Simulation summary

* tetragonal LaZr2Ir2 in I4/mmm, no. 139, external pressure of 2 GPa: PBEsol (remark: without LO-TO splitting) highest zone-center phonon frequency 236 cm⁻¹